First-principles data

Crystal & Space group & System & Functional & E$_{m}$(V_Li) along the lowest-barrier path (MLIP) [eV] \\
\hline
LiFeGeO$_{4}$ & Pnma & ion: Li, by: vacancy, directions: 1 & a learned potential (on structures that it relaxed and DFT didn't) & 0.14 \\